## LiAlS2 (R-3m, rhombohedral)
r²SCAN results
volume: 15.9 Å³/atom